Simulation summary

Compound; Symmetry; Functional; Result
KBeAlH6; P312; r²SCAN shifted to the HSE06 gap; "refractive index at 589 nm (across c) 1.88; refractive index at 589 nm (along c) 1.76"
FeP3O11; C2/c; r²SCAN+U shifted to the HSE06 gap; "refractive index at 589 nm (at 32° from c) 1.60; refractive index at 589 nm (along b) 1.64; refractive index at 589 nm (at 51° from a) 1.72"
SrBr2·H2O; Pnma; r²SCAN shifted to the HSE06 gap; "refractive index at 589 nm (along a) 1.80; refractive index at 589 nm (along b) 1.82; refractive index at 589 nm (along c) 1.81"
Ce1 Ge2 O6; C2/c, #15; r²SCAN shifted to the HSE06 gap; "refractive index at 589 nm (nearly perpendicular to the ab plane) 1.79; refractive index at 589 nm (along b) 1.88; refractive index at 589 nm (at 3° from a) 1.89"
K3UGe2O8; P-3m1; r²SCAN+U shifted to the HSE06 gap; "refractive index at 589 nm (across c) 1.81; refractive index at 589 nm (along c) 1.86"
F7 Ge1 Sc1; P21/m, #11; r²SCAN shifted to the HSE06 gap; "refractive index at 589 nm (at 8° from a) 1.47; refractive index at 589 nm (nearly perpendicular to the ab plane) 1.49; refractive index at 589 nm (along b) 1.49"
Br3 Co1 Li1; Ama2, #40; r²SCAN+U+rVV10 shifted to the HSE06 gap; "refractive index at 589 nm (along a) 1.83; refractive index at 589 nm (along b) 1.81; refractive index at 589 nm (along c) 1.86"
Cs1 S8 Tb5; C2/m, #12; r²SCAN+rVV10 shifted to the HSE06 gap; "refractive index at 589 nm (at 17° from c) 2.35; refractive index at 589 nm (at 30° from a) 2.42; refractive index at 589 nm (along b) 2.47"
BaAgMgF7; P21/c; r²SCAN shifted to the HSE06 gap; "refractive index at 589 nm (at 19° from a) 1.75; refractive index at 589 nm (along b) 1.80; refractive index at 589 nm (at 22° from c) 1.82"
B1 Cr1 Li1 O3; P-1, #2; r²SCAN+U shifted to the HSE06 gap; "refractive index at 589 nm (at 58° from c) 1.74; refractive index at 589 nm (at 33° from b) 1.77; refractive index at 589 nm (at 31° from a) 1.79"
Mn9Fe4O24; Cm; r²SCAN+U shifted to the HSE06 gap; "refractive index at 589 nm (at 24° from a) 2.57; refractive index at 589 nm (along b) 2.59; refractive index at 589 nm (at 11° from c) 2.62"
MgH2P2O6·4H2O; P-1; r²SCAN+rVV10 shifted to the HSE06 gap; "refractive index at 589 nm (at 33° from b) 1.53; refractive index at 589 nm (at 61° from c) 1.56; refractive index at 589 nm (at 34° from c) 1.58"
Cu2 Li1 Se4 V1; P-42m, #111; r²SCAN shifted to the HSE06 gap; "refractive index at 589 nm (across c) 3.12; refractive index at 589 nm (along c) 2.65"
F6 Rh1 Sn1; P-1, #2; r²SCAN shifted to the HSE06 gap; "refractive index at 589 nm (at 30° from a) 1.61; refractive index at 589 nm (at 33° from b) 1.63; refractive index at 589 nm (at 57° from b) 1.69"
Zr2WO4(PO4)2; Pbcn; r²SCAN shifted to the HSE06 gap; "refractive index at 589 nm (along a) 1.76; refractive index at 589 nm (along b) 1.77; refractive index at 589 nm (along c) 1.76"
As2 Cs3 Na1 Rb2; P3m1, #156; r²SCAN+rVV10 shifted to the HSE06 gap; "refractive index at 589 nm (across c) 2.81; refractive index at 589 nm (along c) 3.71"
Ag2 Nb4 O19 Se4; P-1, #2; r²SCAN shifted to the HSE06 gap; "refractive index at 589 nm (at 33° from b) 2.08; refractive index at 589 nm (at 38° from a) 2.13; refractive index at 589 nm (at 30° from c) 2.15"
BiCl3; P-31m; r²SCAN shifted to the HSE06 gap + spin-orbit coupling; "refractive index at 589 nm (across c) 2.29; refractive index at 589 nm (along c) 2.20"
BaCu2SiSeS3; P1; r²SCAN shifted to the HSE06 gap; "refractive index at 589 nm (at 28° from c) 2.33; refractive index at 589 nm (at 13° from a) 2.53; refractive index at 589 nm (at 41° from b) 2.56"
Cl1 F2 Li1 Pb1; Cmcm, #63; r²SCAN shifted to the HSE06 gap; "refractive index at 589 nm (along a) 1.91; refractive index at 589 nm (along b) 1.81; refractive index at 589 nm (along c) 1.88"
Ba3 Np1 S6; R-3c, #167; r²SCAN+rVV10 shifted to the HSE06 gap; "refractive index at 589 nm (across c) 2.91; refractive index at 589 nm (along c) 2.61"
Bi3 Mn2 O7; Cm, #8; r²SCAN+U shifted to the HSE06 gap; "refractive index at 589 nm (nearly perpendicular to the bc plane) 2.76; refractive index at 589 nm (along b) 2.49; refractive index at 589 nm (at 8° from c) 3.74"
Cl2 Pb2 S1; P-3m1, #164; r²SCAN+rVV10 shifted to the HSE06 gap; "refractive index at 589 nm (across c) 2.77; refractive index at 589 nm (along c) 2.62"
CuInHfS3; Cmcm; r²SCAN shifted to the HSE06 gap; "refractive index at 589 nm (along a) 3.54; refractive index at 589 nm (along b) 3.35; refractive index at 589 nm (along c) 3.59"